[PBE0-D3(BJ)/SMD//B3LYP-D4] aqueous-phase Si–N bond breaking by HF in silicon nitride modeled by the SiF3-NHSiH3 cluster, cluster-continuum, 1 added explicit waters, etchant at 1 M, addition–elimination via an adduct (remark: this method missed its lab check; no saddle was found, so a constrained structure stands in for it): Gibbs free energy of the fourth transition state (Si-N bond cleavage) relative to the separated reactants at 25 °C = 16.3 kJ/mol
[r2SCAN-D4/SMD//B3LYP-D4] F⁻ attack on a Si(OH)F2-OSiH3 cluster representing SiO2 with Si–O bond rupture in aqueous medium, 4 additional explicit water molecules, 1 M etchant, associative mechanism (remark: this method missed its lab check; in ωB97M-V/SMD it lies below a neighboring minimum, so is no barrier from that side): Gibbs free energy of the fourth transition state (H transfer) relative to the separated reactants at 25 °C = 26.8 kJ/mol